Compound, System, Theory, Remark, Result
4H-SiC (P63mc) with Al on 2.78% of the Si sites (1.3×10²¹ cm⁻³), "periodic array of neutral dopants, site beside 4 C (hexagonal), at the undoped r2SCAN lattice, site symmetry 3m, no spin-orbit coupling", DFT-r2SCAN, "the same calculation in HSE06 missed its lab check; another form is close in energy, and other methods may prefer it", calculated doping-induced band gap change between the host-like band edges -0.036 eV
atomic C adlayer on Si-terminated NiSi2(111), surface cell area 1.15 nm², optB88-vdW//rev-vdW-DF2, not checked against measurements, "adsorbate formation energy averaged over the layer, 0.9 nm⁻², with chemical potentials set by CH4(g) and H2(g) 3.05 eV"
loss of NH2 from SiCl(NH2) to give SiCl in the gas phase, -, ωB97M-V//ωB97X-D3(BJ), not checked against measurements, 0 K bond dissociation energy 4.57 eV
amorphous In-Ga-Zn oxide (In:Ga:Zn = 3:1:2), "O atom (neighbours Zn at 1.99 Å (which has 4 O), In at 2.03 Å (4 O), In at 2.33 Å (4 O), In at 2.38 Å (6 O); 3.02 Å from the defect) at an O vacancy (charge +1; the missing O was bonded to 3 In; nearest metals In at 2.1 Å, In at 2.3 Å, In at 3.0 Å, Zn at 3.4 Å and Zn at 3.4 Å)", LAK on r²SCAN geometries, a learned potential made the glass; it may ionize in a larger cell; this form is never the stable one in HSE06, l = 0 component of the spin population in the atom's PAW augmentation sphere 0.010 electrons; spin-up minus spin-down p occupancy of the atom's PAW sphere 0.092 electrons